Computed values

HSE06 predicts that the H-Hf pair (Hᵢ–Hf_Al) in wurtzite aluminium nitride (space group P6₃mc) (q = -1, S = 1/2, approximately C1 symmetry) has a net spin on all the Al atoms of 0.37 electrons, a net spin on all the H atoms of 0.00 electrons, a net spin on all the Hf atoms of 0.31 electrons and a net spin on all the N atoms of 0.32 electrons.

PBEsol on HSE06 geometries predicts that Y on Al's site next to Y on Al's site in α-Al2O3 (space group R-3c) (charge +1, spin 1/2, about C1 symmetry) has a net spin on all the Al atoms of -0.01 electrons, a net spin on all the O atoms of 1.00 electrons and a net spin on all the Y atoms of 0.01 electrons.